DFT-HSE06 run on 4H-silicon carbide, substitutional Ca on the C site (CaC), polytype 4H, h site of the C sublattice, charge q = +2, relaxed geometry with off-site Ca (remark: rough, as its electronic state depends on the k-points) finished: d(Ca–Si) for the 2 closest Si neighboring Ca or its starting site = 2.36 Å, Ca–Si bond-stretching force constant k (2 closest Si among the neighbours of Ca and of its original site) = 13.0 eV/Å², d(Ca–C) for the 2 closest C neighboring Ca or its starting site = 2.49 Å, Ca–C bond-stretching force constant k (2 closest C among the neighbours of Ca and of its original site) = 2.5 eV/Å², distance r(Ca–C) to the 3rd–4th nearest C (counting atoms neighbouring Ca or its initial position) = 2.52 Å, radial force constant for the 3rd to 4th shortest Ca–C contacts (counting C atoms neighbouring Ca or its unrelaxed site) = 2.2 eV/Å²